formula	symmetry	case	theory	result
CoSnCl5F	P1	under an applied pressure of 2 GPa	PET-OMat-S (machine-learned potential)	lowest optical phonon at the zone centre (negative if imaginary) 85.68 cm⁻¹
monoclinic Y2O3	C2/m	+2.25% uniaxial strain along [100], other dimensions held	HSE06	lowest optical phonon at the zone centre (negative if imaginary) 90.28 cm⁻¹
GeS2	P3121	+1.5% biaxial strain parallel to (0001), zero out-of-plane strain	HISS	lowest optical phonon at the zone centre (negative if imaginary) 50.05 cm⁻¹
ordered LiGaSe1.5Te0.5	C2	biaxial ε_∥ = -1%, (010) plane	PBEsol	lowest optical phonon at the zone centre (negative if imaginary) 59.03 cm⁻¹; mean electronic relative permittivity 6.494; long-wavelength refractive index (mean over directions) 2.548
InGaBSb3	Cc	-	PBEsol	lowest optical phonon at the zone centre (negative if imaginary) 44.52 cm⁻¹
Heusler TiNi2Sn	-	-	PET-OMat-S (machine-learned potential)	lowest optical phonon at the zone centre (negative if imaginary) 112.1 cm⁻¹
Sc2Se	P4/nmm	-	MACE-MPA-0 (machine-learned potential)	lowest optical phonon at the zone centre (negative if imaginary) 74.51 cm⁻¹
ordered LaRuGe0.5Si0.5	P4mm	under an applied pressure of 4 GPa	PBEsol	lowest optical phonon at the zone centre (negative if imaginary) 99.90 cm⁻¹